formula; space group; method; result
tetragonal Bi2PtO4; P4/ncc, tetragonal; r²SCAN; "elastic stiffness C11 61.1 GPa; elastic stiffness C12 61.1 GPa; elastic stiffness C13 39.3 GPa; elastic stiffness C33 73.0 GPa; elastic stiffness C44 20.6 GPa; elastic stiffness C66 65.0 GPa"
rhombohedral Ba3Sr2Mg2; R-3m, rhombohedral; r²SCAN; "elastic stiffness C11 25.7 GPa; elastic stiffness C12 8.0 GPa; elastic stiffness C13 5.4 GPa; elastic stiffness C33 27.6 GPa; elastic stiffness C44 6.0 GPa; elastic stiffness C14 2.6 GPa"